First-principles data

optB88-vdW//rev-vdW-DF2 gives the reaction of adsorbed CH3CH2OH with adsorbed Br to give adsorbed CH3CH2O and adsorbed HBr on Mo(110) pre-covered with 5.3 Br atoms per nm² (lateral cell area: 1.12 nm²) (remark: the same calculation in rev-vdW-DF2 missed its lab check on clean surfaces' barriers; the layer rearranges into a higher form than its reference, and a lower one may exist) an activation barrier from the separately adsorbed reactants of 1.08 eV, a reverse activation barrier from the separately adsorbed products of 0.27 eV and an energy of the transition state less that on the clean surface, both relative to the gas of 0.54 eV. optB88-vdW//rev-vdW-DF2 predicts that *N2H4 + *Cl → *NH2NH + *HCl on Rh(100) (remark: the same calculation in rev-vdW-DF2 missed its lab check; only an estimate, as no saddle converged; a reactant or product has no intact minimum) has an activation barrier from the separately adsorbed reactants of 1.61 eV.